{"compound": "A15 Nb3In", "system": "vanadium substitutional on Nb, site fraction 1/24", "method": "r2SCAN", "density of states within about 0.4 eV of the Fermi level [states/eV per atom]": 1.260}
{"compound": "trigonal Y3IrNi2Al3", "space_group": "P31m, no. 157", "system": "Ni_{Y}^{×} defect, supercell of 27 atoms", "method": "HSEsol", "density of states within about 0.4 eV of the Fermi level [states/eV per atom]": 0.482}
{"compound": "cubic RuRh3", "space_group": "Pm-3m, no. 221", "system": "v_{Ru}^{×} defect, supercell of 32 atoms", "method": "PBEsol", "density of states within about 0.4 eV of the Fermi level [states/eV per atom]": 1.193}
{"compound": "tetragonal LaNiGeN", "space_group": "P4/nmm, no. 129", "system": "v_{La}^{×} defect, supercell of 32 atoms", "method": "r²SCAN+rVV10", "density of states within about 0.4 eV of the Fermi level [states/eV per atom]": 0.408}
{"compound": "trigonal RhNi3Se8", "space_group": "P-3m1, no. 164", "system": "Ni_{i}^{×} defect, supercell of 36 atoms", "method": "r²SCAN+D3(BJ)", "density of states within about 0.4 eV of the Fermi level [states/eV per atom]": 0.409}
{"compound": "monoclinic Ga8N3P3Sb2", "space_group": "Pm, no. 6", "method": "HSE06", "density of states within about 0.4 eV of the Fermi level [states/eV per atom]": 0.054}
{"compound": "monoclinic LaCr4Al8", "space_group": "C2/m, no. 12", "system": "Si_{Al} defect (14-fold site), site fraction 1/16", "method": "LDA", "density of states within about 0.4 eV of the Fermi level [states/eV per atom]": 0.827, "spin polarisation near the Fermi level [%]": -2.76, "net spin moment of the cell [μB]": 2.213, "largest spin moment on one atom [μB]": 0.484}
{"compound": "Nb2CoRh", "space_group": "C2/m", "method": "PBEsol", "density of states within about 0.4 eV of the Fermi level [states/eV per atom]": 1.060, "highest zone-centre vibration of the computed cell [cm⁻¹]": 259.6}
{"compound": "Nb5V3C3N5", "space_group": "P3m1", "system": "O substituting for N (site 3 of 5), 20% O", "method": "PBEsol", "density of states within about 0.4 eV of the Fermi level [states/eV per atom]": 0.394}
{"compound": "WMoSn", "space_group": "I4/mmm", "system": "neutral Sn vacancy, 30-atom cell", "method": "HISS", "density of states within about 0.4 eV of the Fermi level [states/eV per atom]": 0.343}
{"compound": "tetragonal Mn3Co3Ni4", "space_group": "P4mm, no. 99", "system": "Au_{Ni} defect (site 4 of 4), 25% Au-doped", "method": "r2SCAN", "remark": "doubtful: it relaxed to a cell whose proportions differ from the given one's by over 8%", "density of states within about 0.4 eV of the Fermi level [states/eV per atom]": 0.680, "spin polarisation near the Fermi level [%]": -58.15, "net spin moment of the cell [μB]": 19.68, "largest spin moment on one atom [μB]": 3.885}
{"compound": "tetragonal BaCa6Mg2", "space_group": "P4/mmm, no. 123", "system": "v_{Ca}^{×} defect (site 3 of 3), supercell of 36 atoms", "method": "HSEsol", "density of states within about 0.4 eV of the Fermi level [states/eV per atom]": 0.944}
{"compound": "tetragonal Sr2Ir2InSi", "space_group": "P4mm, no. 99", "system": "Ir_{In}^{×} defect, supercell of 24 atoms", "method": "rMGGAC", "remark": "doubtful: the average over energy may be far from the value at the Fermi level itself, and can even change the other way", "density of states within about 0.4 eV of the Fermi level [states/eV per atom]": 0.402}
{"compound": "orthorhombic Sc3CAs", "space_group": "Cmcm, no. 63", "system": "v_{C}^{×} defect, supercell of 30 atoms", "method": "PBEsol", "density of states within about 0.4 eV of the Fermi level [states/eV per atom]": 0.804}
{"compound": "trigonal Ir3Rh5Co8", "space_group": "P3m1, no. 156", "method": "HSE06", "remark": "doubtful: the cell isn't fully relaxed", "density of states within about 0.4 eV of the Fermi level [states/eV per atom]": 0.524, "spin polarisation near the Fermi level [%]": -14.83, "largest spin moment on one atom [μB]": 2.378}
{"compound": "trigonal ZrIrAs", "space_group": "P31m, no. 157", "system": "v_{As}^{×} defect (next to 6 Ir and 3 Zr), supercell of 27 atoms", "method": "PBEsol+SOC", "density of states within about 0.4 eV of the Fermi level [states/eV per atom]": 0.503}